DFT results

r²SCAN gives orthorhombic FeGeOS [P212121] a shear modulus of 25.0 GPa, a Young's modulus of 63.8 GPa, a Poisson ratio of 0.28, a density of 4.10 g/cm³, a hydrostatic bulk modulus of 45.6 GPa and a universal anisotropy index of 1.1.
r²SCAN+rVV10 predicts that triclinic C11H9BrN2O2 [P-1] has a nearest neighbours (H–N) of 1.02 Å, a nearest neighbours (H–O) of 1.03 Å, a nearest neighbours (C–H) of 1.08 Å, a nearest neighbours (C–N) of 1.16 Å, a nearest neighbours (C–O) of 1.25 Å and a nearest neighbours (C–C) of 1.38 Å.
r²SCAN predicts that PdPt7Cu4 [P-3m1] has a resistivity times mean free path along worst axis of 13.5 ×10⁻¹⁶ Ω m² and a spin polarisation of current of 0.0 %.
r²SCAN+rVV10 predicts that orthorhombic OsOCl2 [Immm] has a mean Bader charge (Os) of 1.73 e, a mean Bader charge (O) of -0.93 e and a mean Bader charge (Cl) of -0.40 e.